V2CsHS2 (P4/mmm, no. 123), double counting: following, kelvin: 600 / PBEsol+DMFT at 600 K / magnetic-ion PDOS normalized to the total DOS at the poorer DMFT gap edge (0 when the gap is absent or determined by a wide band): 0.0 %
ZnCuYAs2 (P3m1, no. 156) / HSE / calculated lowest direct bandgap: 1.19 eV
EuWON2 (P4/mmm) / r²SCAN / net magnetic moment μ: 1.31 μB/atom
TaMgLi3O5 (P-1, no. 2) / r²SCAN / mean atomic volume: 9.4 Å³ per atom
MgZr(PO4)2·4H2O (P-1) / r2SCAN+rVV10 / calculated lowest direct bandgap: 5.27 eV
WCrN2 (Amm2, no. 38) / r²SCAN / net magnetic moment μ: 0.00 μB/atom
RhBiSe (P2_13, no. 198) / r2SCAN+rVV10 / bulk modulus B: 117 GPa
RhPtTe3 (R-3m, no. 166) / r2SCAN+rVV10 / net magnetic moment μ: 0.00 μB/atom
ordered Zr0.5Ti0.5Te2 (P2/m, no. 10) / r2SCAN+D4 / E_form: -0.93 eV atom⁻¹
TaPbS2 (P6_3/mmc, no. 194) / r2SCAN+rVV10 / ρ: 8.71 g cm⁻³ / energy relative to competing phases: -31 meV/atom / cohesive energy: 5.42 eV atom⁻¹ / DOS at the Fermi level: 0.28 per eV per atom
BiTlO2Br2 (Pmmn, no. 59) / HSE / calculated lowest direct bandgap: 2.06 eV / calculated band gap with SOC: 1.76 eV
HgCuSc2 (Fm-3m, no. 225) / r²SCAN / net magnetic moment μ: 0.00 μB/atom